Ti2ZrO (space group Cmmm)
functional: DFT (r2SCAN)
cell volume per atom: 15 A^3/atom

ordered Mg0.5Zn0.5O (space group P3m1)
functional: SevenNet-0 (machine-learned potential)
cell volume per atom: 12 A^3/atom

W4Ta2CN5 (space group Cm)
functional: rev-vdW-DF2
cell volume per atom: 10 A^3/atom

ordered Sc0.5Al0.25In0.25N (space group Pmm2)
functional: DFT-PBEsol
cell volume per atom: 11 A^3/atom